First-principles data

Calculations on Pr2Be2SiO7 melilite with r²SCAN shifted to the HSE06 gap (remark: 4f levels left out) yield an onset of direct absorption at 1 per μm of 6.81 eV, a calculated onset above band gap of 0.21 eV, an onset of direct absorption at 10 per μm of 7.17 eV, a direct absorption at 589 nm of 0.00 per μm and an efficiency of an ideal solar cell 0.5 μm thick by direct absorption of 0.0 %.

Calculations on CH2HgN5 [P21/c] with r²SCAN+rVV10 yield a bulk over shear modulus of 3.12, a longitudinal sound speed of 3.08 km/s, a transverse sound speed of 1.46 km/s, a mean sound speed of 1.64 km/s, a Debye temperature of 215 K and a minimum lattice thermal conductivity of 0.64 W/(m K).

With DFT-r2SCAN, we obtain for Mg3Pt2Ga3 [Cmcm] an interband ε2 (0.5 eV) of 131, an interband ε2 (0.75 eV) of 80, an interband ε2 (1 eV) of 44, an interband ε2 (1.25 eV) of 29, an interband ε2 (1.5 eV) of 22 and an interband ε2 (2 eV) of 14.

Calculations on Fe2CoPtN [P4/mmm] with DFT-r2SCAN yield a field gradient Vzz (N) of -0.66 ×10²¹ V/m², a field gradient's asymmetry (N) of 0.00, a quadrupole coupling size (N) of 0.326 MHz and a highest NQR line (N) of 0.244 MHz.

Calculations on manganese hexafluorozirconate (MnZrF6) [C2/m] with r²SCAN+U+rVV10 yield a net magnetic moment of 0.62 μB per atom.

With r²SCAN+rVV10, we obtain for Tl4RhSbCl12 [P4/mmm] a distance to the next valence band of 0.00 eV.

Calculations on Fe3W4N8 [C2/m] with DFT-r2SCAN yield a resistivity times mean free path along worst axis of 112 ×10⁻¹⁶ Ω m² and a spin polarisation of current of -48 %.

Calculations on Hf2NbB6 [P6/mmm] with DFT-r2SCAN yield a plasma frequency of 6.79 eV, a rms Fermi velocity of 9.31 ×10⁵ m/s, a resistivity times mean free path of 10.2 ×10⁻¹⁶ Ω m², a lowest plasma frequency of 6.68 eV, a highest plasma frequency of 6.84 eV and a resistivity times mean free path along best axis of 10.1 ×10⁻¹⁶ Ω m².

Calculations on Cs2YPuO6 [Fm-3m] with DFT-r2SCAN yield a nearest neighbours (Pu–O) of 2.03 Å, a nearest neighbours (Y–O) of 2.33 Å and a nearest neighbours (Cs–O) of 3.09 Å.

With DFT-r2SCAN, we obtain for Y3PdSi3 [Imm2] a resistivity times mean free path along worst axis of 45.2 ×10⁻¹⁶ Ω m² and a spin polarisation of current of 20 %.

Calculations on TiNi9Zn2 [P4/mmm] with DFT-r2SCAN yield an elastic constant (C11) of 270 GPa, an elastic constant (C12) of 163 GPa, an elastic constant (C13) of 167 GPa, an elastic constant (C33) of 264 GPa, an elastic constant (C44) of 136 GPa and an elastic constant (C66) of 130 GPa.

Calculations on BiSc5Te4 [Immm] with r²SCAN+rVV10 yield an elastic constant (C11) of 113 GPa, an elastic constant (C12) of 19.9 GPa, an elastic constant (C13) of 72.6 GPa, an elastic constant (C22) of 170 GPa, an elastic constant (C23) of 19.4 GPa and an elastic constant (C33) of 113 GPa.